Hf3Zr4GeO16 (P-42m, #111), wavelength: 506 by HSE06 with independent particles -> HSE06 absorption coefficient at 506 nm 0 per μm, electronic dielectric constant ε_∞ (HSE06, IPA) 4.26, Abbe number ν_d calculated with HSE06 bands 47.4